First-principles data

According to DFT-r2SCAN, BaPbVO₄ [No. 63] has a theoretical density of 7.650 g/cm3, an average nearest-neighbor distance ⟨dNN⟩ of 2.166 Å, an a of 5.459 Å, a unit cell dimension b of 13.32 Å, a lattice parameter c of 5.488 Å and a mean separation ⟨d⟩ between barium and its 9 closest neighbors of 2.753 Å.
At the PBEsol+DMFT level, V₂TaMoS₈ [No. 25] shows a largest lasting magnetic moment of any d shell in the paramagnetic regime of 0.530 μB and a largest instantaneous d-shell magnetic moment of 1.834 μB.